Simulation summary

compound & case & theory & remark & mean Born effective charge Z*$_{aa}$ of Cl [e] & mean Born charge of chlorine in the b direction [e] & average Born effective charge of Cl along the c axis [e] & mean Born effective charge Z*$_{aa}$ of O [e] & mean Born charge of oxygen in the b direction [e] & average Born effective charge of O along the c axis [e] \\
\hline
anatase TiO2 with 2 Sc for Ti and 2 Cl for O in 8 formula units & lowest arrangement found, stress-free, space group P1, the ideal anatase cell's axes a ≤ b & PBEsol on r2SCAN+rVV10 geometries & not checked against measurements & -1.95 & -0.50 & -1.36 & -2.74 & -3.16 & -2.01 \\